* BiAsSe (Pnma), at 300 K: r2SCAN+rVV10 median group velocity of heat-carrying phonons along the direction of highest thermal conductivity 1.4 km/s, median lifetime of the phonons responsible for heat conduction along the easiest heat-flow direction 9.6 ps
* KAuO2 (Pmmm), at 600 K: r2SCAN median vg (heat carriers, lowest-κ direction) 1.3 km/s, median lifetime of heat-carrying phonons along the direction of lowest thermal conductivity 2.0 ps